Computed values

ωB97X-D3(BJ) gives gaseous P(SiMe3)Cl2 (name: dichloro(trimethylsilyl)phosphine) a P-Si distance of 2.273 Å, a P-Cl distance (center to ligand) of 2.065 Å, a Cl-P-Cl angle of 102 degrees and a Cl-P-Si angle of 96 degrees.